Calculated properties

* zinc-blende SiGe [F-43m, No. 216]: HSE06@PBE calculated bandgap energy 1.10 eV; vs lab value: Si0.5Ge0.5 (alloy, amorphous): optical gap 1.43 eV (film, hydrogenated a-Si,Ge:H, about 50 at.% Ge, magnetron sputtered, Tauc plot)
* HfGeO4 [I-4m2, No. 119], (100) facet, 7.7-Å-thick slab: GGA-PBE calculated bandgap energy 2.70 eV